Simulation summary

PBE+D3 predicts that Mg2SnSiN4(100) [No. 82] (7.1 Å film) (remark: doubtful: it includes the strain energy of another functional's geometry) has a surface energy of 3.1 J/m2. DFT-LDA gives strontium magnesium tungstate(100) [No. 87] (11.1 Å film) (remark: doubtful: it includes the strain energy of another functional's geometry) a surface energy of 1.7 J/m2. r²SCAN predicts that the (10-10) surface of ThNiIn [P-62m] (18.8 Å film) has a surface energy of 1.5 J/m2. PBEsol+D3(BJ) predicts that the (11-20) surface of In2GaAl2As5 [R3m] (6.2 Å film) (remark: doubtful: it includes the strain energy of another functional's geometry) has a surface energy of 1.0 J/m2. GGA-PBEsol gives h-magnesia(10-10) (12.1 Å film) a surface energy of 1.2 J/m2. When MgO (Fm-3m) is measured, the mean surface energy is 1 J/m² (298 K, in vacuum). r²SCAN+D4 predicts that B1 indium(III) nitride(001) (9.3 Å film) (remark: doubtful: it includes the strain energy of another functional's geometry) has a surface energy of 1.2 J/m2. PET-MAD-S 1.6 (machine-learned potential) gives TiNbRu2(110) [No. 225] (8.7 Å film) a surface energy of 2.4 J/m2. GGA-PBEsol gives Cs5Sr2Sb3(100) [No. 139] (11.7 Å film) a surface energy of 0.3 J/m2. PET-MAD-S 1.6 (machine-learned potential) predicts that the (110) surface of CuInAl [Fmmm] (8.8 Å film) has a surface energy of 0.8 J/m2. GGA-PBEsol predicts that alpha-cristobalite germanium oxide(100) [No. 92] (5.0 Å film) has a surface energy of 0.5 J/m2. GGA-PBEsol predicts that SnSi2CGe2(100) [No. 44] (7.5 Å film) (remark: doubtful: it includes the strain energy of another functional's geometry) has a surface energy of 1.2 J/m2. r²SCAN gives the (0001) surface of Au2Ag [P-3m1] (7.0 Å film) a surface energy of 0.7 J/m2. WC predicts that ReSTe(110) [No. 216] (8.8 Å film) (remark: doubtful: it includes the strain energy of another functional's geometry) has a surface energy of 1.2 J/m2. r²SCAN predicts that the (010) surface of Sc3AlN4 [C2/m] (4.6 Å film) has a surface energy of 3.1 J/m2. GGA-PBE gives the (11-20) surface of CaGe2 [P63mc] (4.0 Å film) (remark: doubtful: it includes the strain energy of another functional's geometry) a surface energy of 0.7 J/m2. GGA-PBE predicts that body-centered cubic tungsten(111) (5.5 Å film) has a surface energy of 3.5 J/m2. When W (Im-3m) is measured, the mean surface energy is 2.8 J/m² (solid-vapor surface). GGA-PBEsol predicts that L10 NiFe(110) [No. 123] (5.2 Å film) has a surface energy of 2.8 J/m2. PET-MAD-S 1.6 (machine-learned potential) gives Ga3P2Sb(11-20) [No. 156] (8.0 Å film) a surface energy of 0.6 J/m2. WC gives Ga3AlAs4(11-20) [No. 156] (8.0 Å film) (remark: doubtful: it includes the strain energy of another functional's geometry) a surface energy of 0.6 J/m2. revTPSS predicts that the (110) surface of AlInN2 [P4/mmm] (4.4 Å film) (remark: doubtful: it includes the strain energy of another functional's geometry) has a surface energy of 0.8 J/m2. GGA-PBE gives the (100) surface of tetragonal Fe2As [P4/nmm] (9.2 Å film) a surface energy of 1.3 J/m2. MACE-MPA-0 (machine-learned potential) predicts that zirconium mononitride(10-10) [No. 194] (11.0 Å film) has a surface energy of 1.7 J/m2. GGA-PBE predicts that the (010) surface of SnPbSi4Ge6 [Cm] (12.2 Å film) (remark: doubtful: it includes the strain energy of another functional's geometry) has a surface energy of 0.9 J/m2. MACE-MPA-0 (machine-learned potential) gives the (001) surface of Ti2MoSi6 [C222] (13.0 Å film) a surface energy of 1.7 J/m2. PBE+D3(BJ) gives 2H-aluminum nitride(10-10) (8.1 Å film) (remark: doubtful: it includes the strain energy of another functional's geometry) a surface energy of 2.6 J/m2. GGA-PBEsol gives Sn2Ge4Se3Te3(010) [No. 8] (18.8 Å film) a surface energy of 0.3 J/m2. GGA-PBE predicts that the (001) surface of rock-salt ScN [Fm-3m] (4.5 Å film) (remark: doubtful: it includes the strain energy of another functional's geometry) has a surface energy of 1.1 J/m2. GGA-PBE predicts that AlBN2(11-20) [No. 156] (8.6 Å film) (remark: doubtful: it includes the strain energy of another functional's geometry) has a surface energy of 0.9 J/m2. GGA-PBEsol gives antifluorite dipotassium sulfide(111) (17.0 Å film) a surface energy of 0.2 J/m2. GGA-PBEsol gives the (11-20) surface of SrCeO3 [P3m1] (3.8 Å film) a surface energy of 0.8 J/m2. rev-vdW-DF2 predicts that the (100) surface of VCo3 [I4/mmm] (5.2 Å film) (remark: doubtful: it includes the strain energy of another functional's geometry) has a surface energy of 3.2 J/m2. vdW-DF-C09 gives CoAgAl2(110) [No. 123] (6.1 Å film) (remark: doubtful: it includes the strain energy of another functional's geometry) a surface energy of 1.9 J/m2.